* Cr1 Ir1 Ti1 Zn1 [F-43m], uniaxial [001] strain of -2%: rSCAN total magnetic moment per atom 0.75 μB/atom
* C16H11BrO [P2_1/c]: DD-r2SCANH calculated minimum direct energy gap 3.865 eV
* GeBr4 [I-42m], at 6 GPa: rVV10 (remark: doubtful) orientationally averaged effective hole mass (harmonic average) 0.550 mₑ
* NpCl3 [P63/m], +1.5% uniaxial strain along [0001], other dimensions held: HSE06 hybrid DFT onset of the high-absorption region (α ≥ 10/μm) 3.336 eV, reflectivity R(λ = 589 nm) 14.71 %, index of refraction n for 589 nm light 2.244, k (589 nm) 0.000, index of refraction n for 193 nm light 2.278, k (193 nm) 0.309